Computed values

Calculations on K10Mg4Ge4S17 (P-4b2) with HSE06 hybrid DFT yield a formation energy from the elements of -1.18 eV/atom.
With r2SCAN meta-GGA, we obtain for CaSnWO6 (P312) a formation energy from the elements of -2.40 eV/atom.
With r2SCAN meta-GGA, we obtain for LaHS (P63/mmc) a formation energy from the elements of -1.85 eV/atom.
Calculations on Al2Ti5N3 (R-3m) with r2SCAN meta-GGA yield a formation energy from the elements of -1.42 eV/atom.